First-principles data

Compound & System & Functional & Remark & Result \\
\hline
polar o-phase of HfO$_2$ (Pca2_1) with Sn substituting 3.12% of the cations and 3.12% of the O sites left vacant without charge compensation & stress-free, one quasi-random Hf31SnO62 cell, uniform polarization reversal through the tetragonal structure & r2SCAN+rVV10 & not checked against measurements & polarisation switching barrier 52.9 meV per formula unit; energy of the switched state referenced to the as-built state, dopants staying on the same sites 0.1 meV per formula unit; switched charge density along c divided by two (P$_s$) 50.2 μC/cm² \\
wurtzite Ga0.75Sc0.25N with B on 4.17% of the cation sites & stress-free, one quasi-random Ga34Sc12B2N48 cell, lowest unconstrained path found for polarization reversal in 48 formula units & r2SCAN+rVV10 & not checked against measurements & polarisation switching barrier 87.3 meV per formula unit \\
ZrO$_2$ (polar orthorhombic, No. 29) doped with Al and Ta on 6.25% and 6.25% of the cation sites respectively & stress-free, one quasi-random Zr28Al2Ta2O64 cell, uniform polarization reversal through the tetragonal structure & HSE06 on r2SCAN+rVV10 geometries & not checked against measurements & polarisation switching barrier 24.4 meV per formula unit \\
polar Pca2₁ phase of ZrO$_2$ with 12.5 cat.% Al and F on 6.25% of anion sites & stress-free, one quasi-random Zr28Al4O60F4 cell, uniform polarization reversal through the tetragonal structure & DFT (PBEsol) & not checked against measurements; the polar phase is strongly distorted; a more distorted form of the stress-free polar phase is lower & polarisation switching barrier 34.6 meV per formula unit; energy of the switched state referenced to the as-built state, dopants staying on the same sites 27.7 meV per formula unit; switched charge density along c divided by two (P$_s$) 29.6 μC/cm² \\
noncentrosymmetric orthorhombic Pca2₁ polymorph of HfO$_2$ & (101) film at 0% biaxial strain, uniform polarization reversal with the polar and spacer layers swapping roles & HSE06 on r2SCAN+rVV10 geometries & not checked against measurements; may be too low, as this method's own top may lie elsewhere & polarisation switching barrier 38.6 meV per formula unit \\
polar Pca2₁ phase of ZrO$_2$ with 3.12 cat.% Ta and N on 1.56% of anion sites & stress-free, one quasi-random Zr31TaO63N cell, lowest unconstrained path found for polarization reversal in 32 formula units & r2SCAN+rVV10 & not checked against measurements; its saddle is one of uniform reversal & polarisation switching barrier 41.3 meV per formula unit \\
Lu-substituted wurtzite Al$_{0.75}$Sc$_{0.25}$N (8.33% cation-site substitution) & stress-free, one quasi-random Al32Sc12Lu4N48 cell, lowest unconstrained path found for polarization reversal in 48 formula units & r2SCAN+rVV10 & not checked against measurements & polarisation switching barrier 67.0 meV per formula unit \\
wurtzite Al0.67Sc0.33N with Y on 8.33% of the cation sites & (0001) film at +3% biaxial strain, one quasi-random Al28Sc16Y4N48 cell, lowest unconstrained path found for polarization reversal in 48 formula units & DFT (r2SCAN) & not checked against measurements & polarisation switching barrier 33.5 meV per formula unit \\
polar orthorhombic (Pca2_1) ZrO$_2$, Gd on 3.12% of cation sites, Ga on 3.12% of cation sites, compensating O vacancies on 1.56% of O sites & stress-free, one quasi-random Zr30GdGaO63 cell, uniform polarization reversal through the tetragonal structure & DFT (r2SCAN) & not checked against measurements & polarisation switching barrier 21.5 meV per formula unit; energy of the switched state referenced to the as-built state, dopants staying on the same sites 17.7 meV per formula unit; switched charge density along c divided by two (P$_s$) 40.4 μC/cm² \\
wurtzite AlN with Ca on 4.17% of the cation sites and Zr on 4.17% of the cation sites & stress-free, one quasi-random Al44Ca2Zr2N48 cell, lowest unconstrained path found for polarization reversal in 48 formula units & r2SCAN+rVV10 & not checked against measurements & polarisation switching barrier 81.3 meV per formula unit \\
polar orthorhombic (Pca2_1) ZrO$_2$, Y on 6.25% of cation sites, Ce on 3.12% of cation sites, compensating O vacancies on 1.56% of O sites & stress-free, one quasi-random Zr29Y2CeO63 cell, uniform polarization reversal with the polar and spacer layers swapping roles & DFT (LDA) & not checked against measurements & polarisation switching barrier 29.2 meV per formula unit; energy of the switched state referenced to the as-built state, dopants staying on the same sites 21.8 meV per formula unit; switched charge density along c divided by two (P$_s$) 46.9 μC/cm² \\
wurtzite AlN with Ca on 4.17% of the cation sites and Si on 4.17% of the cation sites & stress-free, one quasi-random Al44Ca2Si2N48 cell, uniform polarization reversal through the layered hexagonal structure & DFT (PBEsol) & not checked against measurements & polarisation switching barrier 210.3 meV per formula unit; energy of the switched state referenced to the as-built state, dopants staying on the same sites 2.5 meV per formula unit; switched charge density along c divided by two (P$_s$) 132.5 μC/cm² \\
polar orthorhombic (Pca21) HfO2 with Al on 12.5% of the cation sites and compensating vacancies on 3.12% of the O sites, with the dopants filling adjacent cation planes in turn, normal to the polar phase's a axis & stress-free, Hf28Al4O62 cell, uniform polarization reversal through the tetragonal structure & DFT (LDA) & not checked against measurements; the tetragonal structure is distorted & polarisation switching barrier 55.5 meV per formula unit; energy of the switched state referenced to the as-built state, dopants staying on the same sites 14.6 meV per formula unit; switched charge density along c divided by two (P$_s$) 41.6 μC/cm² \\
wurtzite AlN with In on 16.7% of the cation sites & (0001) film at +3% biaxial strain, one quasi-random Al40In8N48 cell, uniform polarization reversal through the layered hexagonal structure & DFT (LDA) & not checked against measurements & polarisation switching barrier 279.3 meV per formula unit; energy of the switched state referenced to the as-built state, dopants staying on the same sites 0.1 meV per formula unit; switched charge density along c divided by two (P$_s$) 117.9 μC/cm² \\
wurtzite-type Al$_{0.75}$Sc$_{0.25}$N doped with zinc on 4.17% of the cation sites and oxygen on 4.17% of the anion sites & stress-free, one quasi-random Al34Sc12Zn2N46O2 cell, uniform polarization reversal through the layered hexagonal structure & DFT (PBEsol) & not checked against measurements & polarisation switching barrier 99.5 meV per formula unit; energy of the switched state referenced to the as-built state, dopants staying on the same sites 8.8 meV per formula unit \\
polar Pca2₁ phase of ZrO$_2$ with 12.5 cat.% Sc and F on 6.25% of anion sites & stress-free, one quasi-random Zr28Sc4O60F4 cell, uniform polarization reversal through the tetragonal structure & DFT (LDA) & not checked against measurements & polarisation switching barrier 43.8 meV per formula unit; energy of the switched state referenced to the as-built state, dopants staying on the same sites 5.6 meV per formula unit; switched charge density along c divided by two (P$_s$) 51.2 μC/cm² \\
B-substituted wurtzite GaN (6.25% cation-site substitution) & stress-free, one quasi-random Ga45B3N48 cell, lowest unconstrained path found for polarization reversal in 48 formula units & DFT (LDA) & not checked against measurements & polarisation switching barrier 120.9 meV per formula unit \\
polar orthorhombic (Pca21) HfO2 with Al on 6.25% of the cation sites and compensating vacancies on 1.56% of the O sites & (111) film at 0% biaxial strain, one quasi-random Hf30Al2O63 cell, uniform polarization reversal with oxygen crossing the cation planes, through Pbcm & HSE06 on r2SCAN+rVV10 geometries & not checked against measurements & polarisation switching barrier 183.7 meV per formula unit \\
polar Pca2₁ phase of HfO$_2$ with 6.25 cat.% V and N on 3.12% of anion sites & stress-free, one quasi-random Hf30V2O62N2 cell, uniform polarization reversal through the tetragonal structure & DFT (LDA) & not checked against measurements & polarisation switching barrier 77.1 meV per formula unit; energy of the switched state referenced to the as-built state, dopants staying on the same sites 10.3 meV per formula unit; switched charge density along c divided by two (P$_s$) 54.8 μC/cm² \\
polar orthorhombic (Pca21) Hf0.5Zr0.5O2 with Gd on 6.25% of the cation sites and compensating vacancies on 1.56% of the O sites & (001) film at -3% biaxial strain, one quasi-random Hf15Zr15Gd2O63 cell, lowest unconstrained path found for polarization reversal in 32 formula units & r2SCAN+rVV10 & not checked against measurements; the path passes a structure below both polar states & polarisation switching barrier 24.7 meV per formula unit \\
polar orthorhombic ZrO$_2$ (space group 29) with cation-site Fe at 12.5% and compensating O vacancies on 3.12% of the O sublattice & stress-free, one quasi-random Zr28Fe4O62 cell, uniform polarization reversal with the polar and spacer layers swapping roles & DFT (r2SCAN) & not checked against measurements & polarisation switching barrier 58.4 meV per formula unit; energy of the switched state referenced to the as-built state, dopants staying on the same sites 48.5 meV per formula unit; switched charge density along c divided by two (P$_s$) 40.5 μC/cm² \\
polar orthorhombic (Pca2_1) HfO$_2$, Ce on 12.5% of cation sites, dopants filling adjacent cation planes in turn, planes normal to the polar phase's c axis & stress-free, Hf28Ce4O64 cell, uniform polarization reversal with the polar and spacer layers swapping roles & HSE06 on r2SCAN+rVV10 geometries & not checked against measurements; may be too low, as this method's own top may lie elsewhere; another path to the same state is lower & polarisation switching barrier 28.2 meV per formula unit \\
La-substituted wurtzite Al$_{0.67}$Sc$_{0.33}$N (8.33% cation-site substitution) & (0001) film at -2% biaxial strain, one quasi-random Al28Sc16La4N48 cell, lowest unconstrained path found for polarization reversal in 48 formula units & DFT (LDA) & not checked against measurements & polarisation switching barrier 61.9 meV per formula unit \\
polar orthorhombic (Pca21) Hf0.5Zr0.5O2 with In on 18.8% of the cation sites and compensating vacancies on 4.69% of the O sites & stress-free, one quasi-random Hf13Zr13In6O61 cell, uniform polarization reversal with the polar and spacer layers swapping roles & HSE06 on r2SCAN+rVV10 geometries & not checked against measurements; the polar phase is strongly distorted; a more distorted form of the stress-free polar phase is lower & polarisation switching barrier 32.8 meV per formula unit \\
wurtzite AlN with Ca on 8.33% of the cation sites and Zr on 8.33% of the cation sites & stress-free, one quasi-random Al40Ca4Zr4N48 cell, lowest unconstrained path found for polarization reversal in 48 formula units & DFT (r2SCAN) & not checked against measurements & polarisation switching barrier 68.6 meV per formula unit \\
polar orthorhombic Hf$_{0.5}$Zr$_{0.5}$O$_2$ (space group 29) with cation-site Sc at 6.25% and compensating O vacancies on 1.56% of the O sublattice & (111) film at -2% biaxial strain, one quasi-random Hf15Zr15Sc2O63 cell, uniform polarization reversal through the tetragonal structure & HSE06 on r2SCAN+rVV10 geometries & not checked against measurements & polarisation switching barrier 28.7 meV per formula unit \\
wz-AlN:Zn,Zr with 8.33% Zn and 8.33% Zr as percentages of all cation sites & stress-free, one quasi-random Al40Zn4Zr4N48 cell, uniform polarization reversal through the layered hexagonal structure & DFT (r2SCAN) & not checked against measurements & polarisation switching barrier 199.5 meV per formula unit; energy of the switched state referenced to the as-built state, dopants staying on the same sites 1.1 meV per formula unit; switched charge density along c divided by two (P$_s$) 124.9 μC/cm² \\
Sn-substituted Pca2₁ HfO$_2$, 3.12% of cation sites & stress-free, one quasi-random Hf31SnO64 cell, uniform polarization reversal with the polar and spacer layers swapping roles & DFT (LDA) & not checked against measurements & polarisation switching barrier 122.6 meV per formula unit; energy of the switched state referenced to the as-built state, dopants staying on the same sites -0.1 meV per formula unit; switched charge density along c divided by two (P$_s$) 56.2 μC/cm² \\
polar orthorhombic HfO$_2$ (space group 29) with cation-site Sr at 3.12% and compensating O vacancies on 1.56% of the O sublattice & (111) film at -2% biaxial strain, one quasi-random Hf31SrO63 cell, uniform polarization reversal with oxygen crossing the cation planes, through Pbcm & DFT (PBEsol) & not checked against measurements & polarisation switching barrier 144.0 meV per formula unit; energy of the switched state referenced to the as-built state, dopants staying on the same sites -1.3 meV per formula unit; switched charge density along c divided by two (P$_s$) 64.0 μC/cm² \\
polar orthorhombic ZrO$_2$ (space group 29) with cation-site B at 6.25% and compensating O vacancies on 1.56% of the O sublattice & stress-free, one quasi-random Zr30B2O63 cell, uniform polarization reversal through the tetragonal structure & HSE06 on r2SCAN+rVV10 geometries & not checked against measurements; the saddle didn't fully converge; the band's highest image may be no saddle; the tetragonal structure is distorted & polarisation switching barrier 70.5 meV per formula unit \\
noncentrosymmetric orthorhombic Pca2₁ polymorph of ZrO$_2$ & (111) film at +2% biaxial strain, uniform polarization reversal with oxygen crossing the cation planes, through Pbcm & r2SCAN+rVV10 & not checked against measurements & polarisation switching barrier 149.7 meV per formula unit; switched charge density along c divided by two (P$_s$) 70.5 μC/cm²; out-of-plane component of the spontaneous polarization (P$_s$) 40.2 μC/cm² \\
wz-AlN:Mg,Ta with 16.7% Mg and 8.33% Ta as percentages of all cation sites & stress-free, one quasi-random Al36Mg8Ta4N48 cell, uniform polarization reversal through the layered hexagonal structure & DFT (LDA) & not checked against measurements & polarisation switching barrier 103.2 meV per formula unit; energy of the switched state referenced to the as-built state, dopants staying on the same sites 6.4 meV per formula unit; switched charge density along c divided by two (P$_s$) 127.8 μC/cm² \\